Computed values

Crystal  Symmetry  System  measured  Functional  Remark  Result
O3-type sodium chromium oxide  -  -  -  GGA-PBEsol  not the ground state  atomic volume 10 Å^3/atom
19H-carborundum  -  under biaxial strain of +1% in the (10-10) plane  -  Vashishta (force field)  -  strain-induced change in total energy 2.896 meV atom⁻¹; average in-plane normal stress (+ tensile, − compressive) 4.356 GPa
CuPt-ordered InAlP2  R3m  at 0.5 GPa  Al0.5In0.5P (alloy, F-43m): smallest direct gap = 2.61 eV (film, 6e+17 carriers per cm³, p-type cladding layer in laser structure, photoreflectance)  GW (G₀W₀@PBEsol)  -  computed VBM–CBM gap 1.9 eV
TiO2  P21/c  on the lattice of HfO2  -  GGA-PBEsol  -  ⟨dNN⟩ 1.852 angstrom; average nearest-neighbor distance at the 7-coordinate Ti site 2.174 angstrom
ordered PdGe0.375Si0.625  No. 8  -  -  GGA-PBE  -  computed VBM–CBM gap 0.0 eV
Mg2Cd2Zn3Se7  R3m  -  -  SevenNet-0+D3(BJ) (machine-learned potential)  -  wavenumber of the lowest-lying optical phonon at the Brillouin zone centre (negative if imaginary) 20.67 cm⁻¹
AlW2 intermetallic  No. 69  -  -  GGA-PBEsol  -  wavenumber of the lowest-lying optical phonon at the Brillouin zone centre (negative if imaginary) -74.65 cm⁻¹
Re3Ir  I4/mmm  -1% biaxial strain in the (001) plane  -  GGA-PBEsol  -  near-Fermi-level density of states (DOS, window half-width ≈ 0.2 eV) 0.723 states/eV per atom; mean carrier speed at the Fermi energy 5.816 10⁵ m/s; strain-induced change in total energy 6.432 meV atom⁻¹; average in-plane normal stress (+ tensile, − compressive) -7.362 GPa
Ag2InScO4  P-3m1  -  -  GGA-PBEsol  -  mass density 6.469 g/cm^3; ⟨dNN⟩ 2.075 angstrom; unit-cell edge length a 3.239 angstrom; c lattice constant 12.42 angstrom; average nearest-neighbor distance at the 2-coordinate Ag site 2.054 angstrom
InBAsSb  No. 160  -  -  LAK  -  ΔHf 0.1 eV atom⁻¹
K2ClF  No. 123  -  -  GGA-PBE  -  wavenumber of the lowest-lying optical phonon at the Brillouin zone centre (negative if imaginary) -73.89 cm⁻¹; mean high-frequency relative permittivity 2.108; long-wavelength refractive index n∞ averaged over polarisation directions 1.452; signed birefringence (nε − nω) -0.010
In4AlGaAs2Sb4  No. 8  under biaxial strain of +0.5% in the (010) plane  -  PET-MAD-S 1.6 (machine-learned potential)  -  atomic volume 31 Å^3/atom